{"compound": "Sr₂Cu₂SSeF₂", "space_group": "#99", "system": "neutral Cu_Se, periodic cell with 32 atoms", "method": "DFT-HSE06", "remark": "doubtful", "calculated maximum gap around the Fermi energy [eV]": 1.460, "net spin magnetisation per cell [Bohr magnetons]": 1}